Calculations on an Au atom occupying a Si lattice site (Au(Si)) in β-carborundum with r²SCAN yield a Bader charge of the Au atom (defect charge +1) of 0.33 e, a Bader charge of the Au atom (defect charge 0) of 0.25 e and a Bader charge of the Au atom (defect charge -1) of 0.17 e.

With r²SCAN, we obtain for Au on Zn's site in Zn2SnO4 (space group P4122) (on the 4c site with 4 O neighbours at a mean 1.99 Å) a Bader charge of the Au atom (defect charge +2) of 1.15 e, a Bader charge of the Au atom (defect charge +1) of 1.06 e, a Bader charge of the Au atom (defect charge 0) of 0.87 e and a Bader charge of the Au atom (defect charge -1) of 0.49 e.

Calculations on an Au atom occupying a Zn lattice site (Au(Zn)) in IGZO (space group R3m) with r²SCAN yield a Bader charge of the Au atom (defect charge +2) of 1.26 e, a Bader charge of the Au atom (defect charge +1) of 1.13 e, a Bader charge of the Au atom (defect charge 0) of 0.81 e and a Bader charge of the Au atom (defect charge -1) of 0.42 e.

With r2SCAN+rVV10, we obtain for Au at an interstitial site (Au(i)) in 2H-tungsten(IV) selenide (space group P63/mmc) a Bader charge of the Au atom (defect charge +1) of 0.04 e, a Bader charge of the Au atom (defect charge 0) of 0.05 e and a Bader charge of the Au atom (defect charge -1) of -0.10 e.

Calculations on Au at an interstitial site (Au(i)) in β-trisilicon tetranitride with r²SCAN yield a Bader charge of the Au atom (defect charge +1) of 0.32 e, a Bader charge of the Au atom (defect charge 0) of -0.22 e and a Bader charge of the Au atom (defect charge -1) of -0.74 e.

With r²SCAN, we obtain for Au at an interstitial site (Au(i)) in corundum (aluminum(III) oxide) (remark: the guest may have taken a host atom's site) a Bader charge of the Au atom (defect charge +5) of 1.72 e, a Bader charge of the Au atom (defect charge +4) of 1.48 e, a Bader charge of the Au atom (defect charge +3) of 1.23 e, a Bader charge of the Au atom (defect charge +2) of 0.89 e and a Bader charge of the Au atom (defect charge +1) of 0.45 e.

With r²SCAN, we obtain for Au on Zr's site in HfZrO4 (space group P-1) (an ordered alloy) a Bader charge of the Au atom (defect charge +1) of 1.70 e, a Bader charge of the Au atom (defect charge -1) of 1.23 e, a Bader charge of the Au atom (defect charge -2) of 0.92 e and a Bader charge of the Au atom (defect charge -3) of 0.49 e.

With r2SCAN+rVV10, we obtain for Au at an interstitial site (Au(i)) in 2H-tungsten(IV) sulfide a Bader charge of the Au atom (defect charge +1) of 0.26 e, a Bader charge of the Au atom (defect charge 0) of 0.25 e and a Bader charge of the Au atom (defect charge -1) of 0.11 e.

Calculations on an Au atom occupying an Y lattice site (Au(Y)) in cubic yttrium sesquioxide (space group Ia-3) (on the 24d site with 6 O neighbours at a mean 2.28 Å) with r²SCAN yield a Bader charge of the Au atom (defect charge +2) of 1.60 e, a Bader charge of the Au atom (defect charge 0) of 1.13 e and a Bader charge of the Au atom (defect charge -2) of 0.30 e.

With r²SCAN, we obtain for an Au atom occupying a Ge lattice site (Au(Ge)) in zinc-blende Ge0.5Si0.5 (remark: this charge state isn't settled) a Bader charge of the Au atom (defect charge +1) of -1.15 e.

Calculations on an Au atom occupying an In lattice site (Au(In)) in zinc-blende indium monoarsenide (space group F-43m) with r2SCAN+rVV10 yield a Bader charge of the Au atom (defect charge -1) of -0.25 e.

Calculations on an adatom of Au on free-standing monolayer GaTe with HSE (remark: the same atoms are lower as another defect; such sites, shapes and spins missed their lab check) yield a Bader charge of the Au atom (charge 0) of -0.34 e, a net spin moment (charge -1) of 0.0 μB, a distance from the Au atom to its nearest neighbour, Te (charge -1) of 2.96 Å, a height of the Au atom above the sheet's outer atomic plane (charge -1) of 1.88 Å and a Bader charge of the Au atom (charge -1) of -0.44 e.

With r²SCAN, we obtain for Au at an interstitial site (Au(i)) in wurtzite gallium mononitride (space group P63mc) a Bader charge of the Au atom (defect charge +1) of 0.09 e and a Bader charge of the Au atom (defect charge 0) of 0.04 e.